First-principles data

La₃ScSn₁₂ (P4/mmm), neutral tin vacancy (V_Sn) (site 3 of 5), 32-atom cell by PBEsol -> density of states within about 0.4 eV of the Fermi level 0.561 states/eV per atom
AlB2-type PuB₂, carbon dopant on a boron site (C_B), 1 in 24 by r²SCAN (remark: not the ground state; doubtful: it includes the strain energy of another functional's geometry) -> substitution energy -0.11 eV
NbSi₄C₅ (R3m), neutral silicon on the niobium site (Si_Nb), 40-atom cell by BEEF-vdW -> density of states within about 0.4 eV of the Fermi level 0.162 states/eV per atom
In₃AlAs₂Sb₂ (Amm2), lead dopant on an indium site (Pb_In) (site 2 of 2), 1 in 12 by PBEsol -> substitution energy 0.91 eV
Ba2HfO4 (I4/mmm) by MACE-MPA-0 (machine-learned potential) -> formation energy -3.30 eV per atom
FeCo₆Ni₅ (Immm), (0 0 1) facet, 5.2 Å film by PBEsol -> surface energy 2.84 J/m²
Ta₃B₂ (P4/mbm), (1 0 1) facet, 5.8 Å film by HSE12s -> density of states within about 0.2 eV of the Fermi level 0.395 states/eV per atom
Zr3S (Cmcm) by mBEEF (remark: doubtful: it includes the strain energy of another functional's geometry) -> formation energy -0.85 eV per atom
Mg₂Hf₃TiO₁₀ (Cm) by PBEsol -> formation energy -3.34 eV per atom
MgCdSSe (Cm), (010) surface, 4.2 Å film by HISS -> ionization potential 7.20 eV
BaRhIrSn₂ (P4/nmm), neutral tin on the rhodium site (Sn_Rh), 30-atom cell, from the pure elements by rVV10 (remark: doubtful: it includes the strain energy of another functional's geometry) -> formation energy 1.45 eV
W5As4 (I4/m), (110) surface, 6.8 Å film by HSE06 (remark: doubtful: it includes the strain energy of another functional's geometry) -> surface energy 1.29 J/m²
Ba2Ir3O8 (C2/m), (110) surface, 11.1 Å film by LDA -> computed band gap 0.00 eV
La₃RuSn (P2₁/m) by PBEsol -> lowest optical phonon at the zone centre (negative if imaginary) 41.99 cm⁻¹
Y₂PtSi (Amm2), neutral silicon vacancy (V_Si), 24-atom cell by r²SCAN (remark: doubtful: the result may have an error that comes from the set-up or the analysis) -> mean outward shift of the defect site's first shell of neighbours 0.066 Å
Ag2InGa2Sn3 (C222) by AM05 (remark: doubtful: it includes the strain energy of another functional's geometry) -> energy of mixing from Ag2In3Sn3 and Ag2Ga3Sn3 in the C222 structure -2.635 meV/atom